Calculated properties

Si:HfO2 in the non-polar Pbcn phase, 6.25% Si on cation sites, clamped to the polar phase's (001) plane at -3% biaxial strain, in its own lowest orientation, one quasi-random Hf30Si2O64 cell / r²SCAN+rVV10 (remark: not checked against measurements) / minimum pseudocubic lattice parameter: 4.838 Å / intermediate edge length of the pseudocubic cell: 5.112 Å / max(apc, bpc, cpc): 5.661 Å
tetragonal P42/nmc Hf0.5Zr0.5O2 with Be substituting 3.12% of the cation sites and charge-compensating vacancies on 1.56% of the O sites, stress-free, one quasi-random Zr16Hf15BeO63 cell / DFT (PBEsol) (remark: not checked against measurements) / minimum pseudocubic lattice parameter: 5.061 Å / intermediate edge length of the pseudocubic cell: 5.063 Å / max(apc, bpc, cpc): 5.175 Å
tetragonal P42/nmc ZrO2 with Gd substituting 6.25% of the cation sites and charge-compensating vacancies on 1.56% of the O sites, clamped to the polar phase's (111) plane at -1% biaxial strain, in its own lowest orientation, one quasi-random Zr30Gd2O63 cell / DFT (LDA) (remark: not checked against measurements) / minimum pseudocubic lattice parameter: 5.036 Å / intermediate edge length of the pseudocubic cell: 5.051 Å / max(apc, bpc, cpc): 5.109 Å
Al/W co-substituted Hf0.5Zr0.5O2 (monoclinic, P21/c) with cation fractions of 12.5% and 6.25%, respectively, stress-free, one quasi-random Hf13Zr13Al4W2O64 cell / hybrid DFT (HSE06) (remark: not checked against measurements) / minimum pseudocubic lattice parameter: 5.086 Å / intermediate edge length of the pseudocubic cell: 5.095 Å / max(apc, bpc, cpc): 5.321 Å
HfO2:Ce (Pca2₁, Ce on 6.25% of cation sites), clamped to the polar phase's (111) plane at +2% biaxial strain, in its own lowest orientation, one quasi-random Hf30Ce2O64 cell / DFT (LDA) (remark: not checked against measurements) / minimum pseudocubic lattice parameter: 5.051 Å / intermediate edge length of the pseudocubic cell: 5.061 Å / max(apc, bpc, cpc): 5.243 Å
Lu/Ta co-substituted Hf0.5Zr0.5O2 (monoclinic, P21/c) with cation fractions of 3.12% and 3.12%, respectively, stress-free, one quasi-random Hf15Zr15LuTaO64 cell / DFT (LDA) (remark: not checked against measurements) / minimum pseudocubic lattice parameter: 5.068 Å / intermediate edge length of the pseudocubic cell: 5.162 Å / max(apc, bpc, cpc): 5.225 Å
monoclinic P21/c HfO2 with 6.25% cation-site Gd doping and 1.56% of O sites vacant for charge compensation, clamped to the polar phase's (001) plane at 0% biaxial strain, in its own lowest orientation, one quasi-random Hf30Gd2O63 cell / DFT (r2SCAN) (remark: not checked against measurements) / minimum pseudocubic lattice parameter: 5.049 Å / intermediate edge length of the pseudocubic cell: 5.267 Å / max(apc, bpc, cpc): 5.311 Å
tetragonal (P42/nmc) ZrO2 with La on 12.5% of the cation sites and compensating vacancies on 3.12% of the O sites, with the dopants clustered on neighbouring sites, stress-free, Zr28La4O62 cell / r²SCAN+rVV10 (remark: not checked against measurements; the tetragonal cell is distorted, and is tetragonal only on average; the atoms moved further after the cell was relaxed, which leaves some stress) / minimum pseudocubic lattice parameter: 5.154 Å / intermediate edge length of the pseudocubic cell: 5.165 Å / max(apc, bpc, cpc): 5.234 Å